DFT results

Formula; System; Theory; B-N Wiberg bond order (bond to the leaving group); Intrinsic atomic orbital charge on the central B [e]; Intrinsic atomic orbital charge on the leaving N [e]
third transition state in the aqueous cleavage of the B-N bond of B(NH2)(OH)-NHB(NH2)2 (a cluster model of boron nitride) by water; "3 further explicit waters, in pure water, associative path; at this point: H transfer"; ωB97M-V/SMD//B3LYP-D4; 0.70; 0.85; -0.81
sixth transition state in the aqueous cleavage of the B-N bond of B(NH2)2-NHB(NH2)2 (a cluster model of boron nitride) by acid hydrolysis with H3O⁺; "3 further explicit waters, etchant at 1 mol/L, associative path; at this point: B-N breaks"; ωB97M-V/SMD//B3LYP-D4; 0.17; 0.85; -0.81